Simulation summary

CsCl-type TlI (Pm-3m) by HSE06@PBE => theoretical band gap 2.28 eV; vs experiment: TlI (Cmcm): band gap = 2.8 eV
orthorhombic Fe3CoNi3(100) (Imm2), 3.7 Å thick film by MEAM (force field) => surface energy 2.19 J/m²
monoclinic Ga5AlN6 (Cm), neutral point defect Vac_Ga (site 4 of 5), 36-atom supercell by PBE => average outward breathing displacement of the defect's nearest neighbours 0.197 angstrom, displacement d_max of the most displaced host atom 0.219 angstrom
hexagonal Zr3Ru3VSi2(10-10) (P-62m), 22.9 Å thick film by PBE => ⟨dNN⟩ 2.598 angstrom, separation of the film's two opposite outermost atomic planes 21.87 angstrom, shortest interatomic distance 2.483 angstrom
orthorhombic ordered Ta0.5Nb0.5P (Imm2), neutral point defect Vac_Nb, vs. pure elements, 36 atoms/cell by MACE-MPA-0 (machine-learned potential) => formation energy 3.05 eV
CuAu-ordered Ga0.5Al0.5N, neutral point defect Li_i, vs. pure elements, 32 atoms/cell by PBEsol+D3 (remark: doubtful: it includes the strain energy of another functional's geometry) => formation energy 2.04 eV
rhombohedral Zn3Al2S6 (R3), point defect Ga_Zn, 1 of 9 replaced by PBEsol => ΔE_sub 1.55 eV
rhombohedral B2NP(11-20) (R3m), 7.2 Å thick film by HSE06 => theoretical minimum direct band gap 1.768 eV